Computed values

Compound  System  Method  Remark  Thermochemical onset at 0 K [eV]
gas-phase dissociative ionization e⁻ + tBuNHNH2 → (CH3)2CNHNH2⁺ + CH3 + 2 e⁻  parent molecule: tert-butylhydrazine  B2GP-PLYP-D3(BJ)//ωB97X-D3(BJ)  this method's mean absolute error is over its lab check's limit  8.40